r2SCAN+rVV10 on rescaled PBEsol geometries predicts that atomic carbon adsorbed on the (0001) surface of hexagonal ruthenium metal (Ru) (P6_3/mmc) (unreconstructed, with the B step (close-packed, with a triangular microfacet), on the vicinal (01-19) surface with terraces 10.5 Å wide on average, between A and B steps in turn, one C per 8.1 Å of step, with C at the step, in an hcp hollow, bonded to 1 Ru of the step's edge and 2 Ru of the terrace) (remark: not checked against measurements) has a ΔE vs. lowest-energy terrace site of 0.28 eV.
r2SCAN+rVV10 on rescaled PBEsol geometries gives adsorbed atomic Cl on the (111) surface of Cu (Fm-3m) (unreconstructed, with the B step (close-packed, with a triangular microfacet), on the vicinal (332) surface with terraces 11.7 Å wide, one Cl per 7.6 Å of step, with Cl in the terrace's middle, in an hcp hollow, bonded to 3 Cu of the terrace) (remark: not checked against measurements) a ΔE vs. lowest-energy terrace site of 0.01 eV.